DFT results

Task: estimate the r2SCAN+rVV10 result for C14H18N2O3S (space group No. 2).
Answer: electron mass (at 5° from [110]) 2.9 m_e and electron mass (at 2° from [1−10]) 44 m_e

Q: What does DFT (r2SCAN) give for HfZrFeCo (space group No. 216)?
A: The log moment slope with log volume is 2.15 and the hydrostatic bulk modulus is 144 GPa.

Q: What does DFT (r2SCAN) give for CuPuZrS4 (space group Imma)?
A: The site moments (Pu) is 4.60 μB and the site moments (Zr) is 0.07 μB.

Task: estimate the r2SCAN+rVV10 result for La2AgAs (space group No. 63).
Answer: electrons per atom (filled shells, As 4s) 1.4, band centre from the Fermi level (filled shells, As 4s) -10.45 eV, electrons per atom (filled shells, As 4p) 3.6 and band centre from the Fermi level (filled shells, As 4p) -2.56 eV

Q: What does r2SCAN+rVV10 give for SrGdAuSe3 (space group No. 63)?
A: The field gradient Vzz (Sr) is -1.98 ×10²¹ V/m², the field gradient's asymmetry (Sr) is 0.63, the quadrupole coupling size (Sr) is 14.6 MHz, the highest NQR line (Sr) is 2.36 MHz, the field gradient Vzz (Gd) is 4.94 ×10²¹ V/m² and the field gradient's asymmetry (Gd) is 0.42.

Task: estimate the r2SCAN+rVV10 result for ordered ZnTe0.5Se0.5 (space group No. 160).
Answer: bulk over shear modulus 2.17, longitudinal sound speed 4.13 km/s, transverse sound speed 2.21 km/s, mean sound speed 2.46 km/s, Debye temperature 250 K and minimum lattice thermal conductivity 0.55 W/(m K)

Q: What does DFT (r2SCAN) give for SrLaAuO3 (space group No. 63)?
A: The electron density of states mass is 3.1 m_e, the effective density of conduction states at 300 K is 1.4e+20 per cm³, the distance to the next conduction band is 0.42 eV, the hole mass is 2.1 m_e, the hole density of states mass is 4.2 m_e and the effective density of valence states at 300 K is 2.2e+20 per cm³.

Q: What does DFT (r2SCAN) give for TaCo4Au (space group F-43m)?
A: The field gradient Vzz (Ta) is 0.00 ×10²¹ V/m², the field gradient Vzz (Co) is -4.10 ×10²¹ V/m², the field gradient's asymmetry (Co) is 0.00, the quadrupole coupling size (Co) is 41.6 MHz, the highest NQR line (Co) is 8.91 MHz and the field gradient Vzz (Au) is 0.00 ×10²¹ V/m².